CaF2-type nickel disilicide(111) slab, film thickness 12.4 Å | LDA | N(E) within ~0.2 eV of E<sub>F</sub> 0.308 states/eV per atom
CsCl-type PdAl(110) slab, film thickness 4.4 Å | PBEsol | N(E) within ~0.2 eV of E<sub>F</sub> 0.497 states/eV per atom
NbW intermetallic (#65), (010) facet, film thickness 11.2 Å | r2SCAN | N(E) within ~0.2 eV of E<sub>F</sub> 0.776 states/eV per atom
Mo<sub>3</sub>CrN<sub>4</sub> (molybdenum chromium nitride) (#187), (11-20) facet, film thickness 7.0 Å | PBEsol (remark: doubtful) | N(E) within ~0.2 eV of E<sub>F</sub> 0.606 states/eV per atom
WMoSi<sub>4</sub> (tungsten molybdenum silicide) (#11), (010) facet, film thickness 9.1 Å | PBE | N(E) within ~0.2 eV of E<sub>F</sub> 0.489 states/eV per atom
Pt3Hg (Pm-3m), (111) surface, 4.6 Å film | r2SCAN+rVV10 (remark: doubtful) | N(E) within ~0.2 eV of E<sub>F</sub> 1.249 states/eV per atom
HfCoIrSi<sub>2</sub> (hafnium cobalt iridium silicide) (#67), (110) facet, film thickness 4.8 Å | PBEsol | N(E) within ~0.2 eV of E<sub>F</sub> 0.947 states/eV per atom | largest on-site spin moment 0.000 μB
HfMoN2 (P-6m2), (11-20) surface, 4.5 Å film | PBEsol | N(E) within ~0.2 eV of E<sub>F</sub> 0.588 states/eV per atom
Li<sub>2</sub>AgAl intermetallic (#216), (110) facet, film thickness 6.6 Å | PBE | N(E) within ~0.2 eV of E<sub>F</sub> 0.417 states/eV per atom
TaTe<sub>2</sub> (tantalum(IV) telluride) (#194), free-standing 2D crystal, 1L | LDA (VWN) | N(E) within ~0.2 eV of E<sub>F</sub> 1.033 states/eV per atom
fluorite-type CoSi2 (Fm-3m), (111) surface, 18.4 Å film | revPBE | N(E) within ~0.2 eV of E<sub>F</sub> 0.474 states/eV per atom
Mn<sub>2</sub>CoO<sub>3</sub> (manganese cobalt oxide) (#71) | PBEsol | N(E) within ~0.2 eV of E<sub>F</sub> 0.571 states/eV per atom | DOS spin polarization near E<sub>F</sub> 5.69 % | largest on-site spin moment 3.734 μB
TiNbB<sub>2</sub> (titanium niobium boride) (#31), (100) facet, film thickness 4.6 Å | PBE | N(E) within ~0.2 eV of E<sub>F</sub> 0.762 states/eV per atom
4H hexagonal metallic silver | r2SCAN | N(E) within ~0.2 eV of E<sub>F</sub> 0.266 states/eV per atom | Fermi velocity averaged over the Fermi surface 14.32 10⁵ m/s
PdNiGeSi(110) slab (#25), film thickness 9.3 Å | PBE | N(E) within ~0.2 eV of E<sub>F</sub> 0.271 states/eV per atom
L10 NiZn(110) slab (#123), film thickness 9.6 Å | PBEsol | N(E) within ~0.2 eV of E<sub>F</sub> 0.408 states/eV per atom
AgCu2Sn (P21/m) | r2SCAN | N(E) within ~0.2 eV of E<sub>F</sub> 0.242 states/eV per atom
PtAl intermetallic (#123) | PBE | N(E) within ~0.2 eV of E<sub>F</sub> 0.348 states/eV per atom | Fermi velocity averaged over the Fermi surface 8.761 10⁵ m/s
LuAu<sub>2</sub>In intermetallic (#225), (110) facet, film thickness 9.8 Å | PBE | N(E) within ~0.2 eV of E<sub>F</sub> 0.536 states/eV per atom
GaAlNAs (#156) | PBEsol | N(E) within ~0.2 eV of E<sub>F</sub> 0.146 states/eV per atom | Fermi velocity averaged over the Fermi surface 4.366 10⁵ m/s
fluorite-type Al<sub>2</sub>Cu(110) slab, film thickness 6.1 Å | PBEsol | N(E) within ~0.2 eV of E<sub>F</sub> 0.438 states/eV per atom
HfTiN<sub>2</sub> (hafnium titanium nitride) (#59) | LDA | N(E) within ~0.2 eV of E<sub>F</sub> 0.356 states/eV per atom
InSb (indium monoantimonide) (#129), free-standing 2D crystal, 4L | PBE (remark: doubtful: the k-mesh, or the interpolation on it, may be too coarse) | N(E) within ~0.2 eV of E<sub>F</sub> 0.207 states/eV per atom
MoNi intermetallic, slab model of the (110) surface, approximately 11 Å thick, {100} in cubic notation, with platinum replacing the outermost nickel | r2SCAN | N(E) within ~0.2 eV of E<sub>F</sub> 0.975 states/eV per atom
FeRh (iron rhodium), slab model of the (110) surface, about 10 Å thick, with indium in place of the outermost iron | LDA | N(E) within ~0.2 eV of E<sub>F</sub> 0.756 states/eV per atom | DOS spin polarization near E<sub>F</sub> -40.28 % | largest on-site spin moment 3.187 μB
rock-salt scandium monoantimonide(001) slab, film thickness 11.8 Å | RPBE | N(E) within ~0.2 eV of E<sub>F</sub> 0.169 states/eV per atom
Ni<sub>3</sub>Al<sub>4</sub> intermetallic (#12), (110) facet, film thickness 3.6 Å | PBE | N(E) within ~0.2 eV of E<sub>F</sub> 0.638 states/eV per atom
rock-salt LaSe (Fm-3m) | LDA | N(E) within ~0.2 eV of E<sub>F</sub> 0.575 states/eV per atom | Fermi velocity averaged over the Fermi surface 7.075 10⁵ m/s
ScHfRu<sub>2</sub> intermetallic (#123), (110) facet, film thickness 9.1 Å | PBEsol | N(E) within ~0.2 eV of E<sub>F</sub> 0.919 states/eV per atom
WCSe (#31), free-standing 2D crystal, 1L | PBE+D3(BJ) | N(E) within ~0.2 eV of E<sub>F</sub> 0.469 states/eV per atom
TaNbC2 (R-3m), (11-20) surface, 6.3 Å film | PBEsol | N(E) within ~0.2 eV of E<sub>F</sub> 0.414 states/eV per atom
CoNi<sub>4</sub>Al<sub>5</sub> intermetallic (#123) | PBEsol | N(E) within ~0.2 eV of E<sub>F</sub> 0.473 states/eV per atom | shear modulus (VRH average) 76.65 GPa | Young's modulus (Voigt–Reuss–Hill average) 200.9 GPa | elastic stiffness c11 225.9 GPa | elastic stiffness c12 152.0 GPa | elastic stiffness c13 155.1 GPa